We ran B3LYP-D4/C-PCM with no outer waters on Fe(NH₃)₆³⁺ (aq) (S = 1/2 state in an octahedral environment) and found that its shortest bond length from Fe to ammonia is 2.007 Å and its longest bond length from Fe to ammonia is 2.013 Å.

We ran B3LYP-D4/C-PCM with no outer waters on Fe(NH₃)₃(OH)(H₂O)⁺ (aq) (trigonal bipyramidal, quintet) and found that its shortest bond length from Fe to ammonia is 2.160 Å, its longest bond length from Fe to ammonia is 2.229 Å, its Fe–OH bond length is 1.937 Å and its Fe–OH₂ distance is 2.327 Å.